First-principles data

## cassiterite (SnO<sub>2</sub>), Cr<sub>Sn</sub> defect, charge +1, spin 1/2, about D2h symmetry, nucleus: Cr with 6 O at 1.89 to 1.90 Å, part of the defect and with the most spin
DD-PBE0 on HSE06 geometries results
remark: not checked against measurements; the ground state is unsure
⁵³Cr quadrupolar coupling constant C<sub>Q</sub>: -33.2 MHz

## argutite (GeO<sub>2</sub>), Cr<sub>Ge</sub> defect, charge +1, spin 1/2, about D2h symmetry, nucleus: Cr with 6 O at 1.84 to 1.88 Å, part of the defect and with the most spin
DD-PBE0 on HSE06 geometries results
remark: not checked against measurements
⁵³Cr quadrupolar coupling constant C<sub>Q</sub>: -39.8 MHz